According to r²SCAN, Y₃CHSe₂ [P6₃/mmc] has a volume per atom of 18.8 Å^3/atom. At the r²SCAN level, CsIrF6 [I-4m2] shows a volume per atom of 22.1 Å^3/atom.